DFT results

Task: estimate the PET-OMAD-S (machine-learned potential) result for TiNbGe₂ (No. 65) (remark: without LO-TO splitting).
Answer: maximum zone-center phonon frequency (no LO-TO splitting) 295 cm-1

Task: estimate the PBE result for Fe₃PtPd₂ (No. 123) (remark: without LO-TO splitting).
Answer: maximum zone-center phonon frequency (no LO-TO splitting) 242 cm-1

Task: estimate the PBEsol result for IrCoGe₂ (No. 4) (remark: without LO-TO splitting).
Answer: maximum zone-center phonon frequency (no LO-TO splitting) 285 cm-1

Q: What does LDA give for Al5P4As (R3m) (remark: without LO-TO splitting)?
A: The maximum zone-center phonon frequency (no LO-TO splitting) is 470 cm-1.

Task: estimate the PBE+D3(BJ) result for ordered InSe₀.₅S₀.₅ (No. 160) (remark: without LO-TO splitting).
Answer: maximum zone-center phonon frequency (no LO-TO splitting) 261 cm-1

Q: What does SevenNet-0 (machine-learned potential) give for ZrNiSi₂ (No. 31) (remark: without LO-TO splitting)?
A: The maximum zone-center phonon frequency (no LO-TO splitting) is 373 cm-1.

Q: What does PBE give for Lu₂Sc₃N₅ (No. 71) (remark: without LO-TO splitting)?
A: The maximum zone-center phonon frequency (no LO-TO splitting) is 629 cm-1.

Task: estimate the PET-MAD-S 1.6 (machine-learned potential) result for HfTi₂N₃ (No. 139) (remark: without LO-TO splitting).
Answer: maximum zone-center phonon frequency (no LO-TO splitting) 577 cm-1

Task: estimate the PET-OMat-S (machine-learned potential) result for CrFeTe₂ (No. 44) (remark: without LO-TO splitting).
Answer: maximum zone-center phonon frequency (no LO-TO splitting) 210 cm-1

Task: estimate the PBEsol result for GdYN₂ (No. 123) (remark: without LO-TO splitting).
Answer: maximum zone-center phonon frequency (no LO-TO splitting) 413 cm-1

Task: estimate the PET-OMat-S (machine-learned potential) result for GdNiSi (No. 129) (remark: without LO-TO splitting).
Answer: maximum zone-center phonon frequency (no LO-TO splitting) 313 cm-1

Task: estimate the PET-OMAD-S (machine-learned potential) result for InGaS₃ (No. 161) (remark: without LO-TO splitting).
Answer: maximum zone-center phonon frequency (no LO-TO splitting) 360 cm-1

Task: estimate the MACE-MPA-0+D3(BJ) (machine-learned potential) result for Cd₃Hg₂S₄Se (No. 160) (remark: without LO-TO splitting).
Answer: maximum zone-center phonon frequency (no LO-TO splitting) 282 cm-1

Task: estimate the PBE result for Na₃Cl₂I (No. 164) (remark: without LO-TO splitting).
Answer: maximum zone-center phonon frequency (no LO-TO splitting) 206 cm-1

Q: What does PBE give for Ga6P5As (C2) (remark: without LO-TO splitting)?
A: The maximum zone-center phonon frequency (no LO-TO splitting) is 367 cm-1.

Q: What does PET-OMat-S (machine-learned potential) give for MgSc₂V₂Cd (No. 65) (remark: without LO-TO splitting)?
A: The maximum zone-center phonon frequency (no LO-TO splitting) is 263 cm-1.

Q: What does PET-MAD-S 1.6 (machine-learned potential) give for In4GaSb5 (Imm2) (remark: without LO-TO splitting)?
A: The maximum zone-center phonon frequency (no LO-TO splitting) is 201 cm-1.

Q: What does PBE give for Hf₃Sb (No. 194) (remark: without LO-TO splitting)?
A: The maximum zone-center phonon frequency (no LO-TO splitting) is 151 cm-1.

Task: estimate the PET-OMAD-S (machine-learned potential) result for Zn3SeTe2 (P3m1) (remark: without LO-TO splitting).
Answer: maximum zone-center phonon frequency (no LO-TO splitting) 215 cm-1

Task: estimate the EAM (force field) result for FeCoNi (No. 44) (remark: without LO-TO splitting).
Answer: maximum zone-center phonon frequency (no LO-TO splitting) 265 cm-1

Q: What does PET-OMAD-S (machine-learned potential) give for HfMoN₂ (No. 187) (remark: without LO-TO splitting)?
A: The maximum zone-center phonon frequency (no LO-TO splitting) is 567 cm-1.

Task: estimate the PET-OMAD-S (machine-learned potential) result for SnSi4C2Ge3 (Cm) (remark: without LO-TO splitting).
Answer: maximum zone-center phonon frequency (no LO-TO splitting) 729 cm-1

Q: What does MACE-MPA-0 (machine-learned potential) give for CoNiCuSn (No. 11) (remark: without LO-TO splitting)?
A: The maximum zone-center phonon frequency (no LO-TO splitting) is 219 cm-1.

Q: What does EAM (force field) give for Fe₃Co₂Pt (No. 10) (remark: without LO-TO splitting)?
A: The maximum zone-center phonon frequency (no LO-TO splitting) is 312 cm-1.